Computed values

When a SrTiO$_3$–LaScO$_3$ perovskite superlattice with (110) orientation (1/1 cation-layer stacking, stress-free) is calculated with HSE06 on r2SCAN+rVV10 geometries (remark: not checked against measurements), the relative energy ΔE referenced to 0.5 perovskite SrTiO$_3$ and 0.5 perovskite LaScO$_3$ is 33.8 meV per formula unit.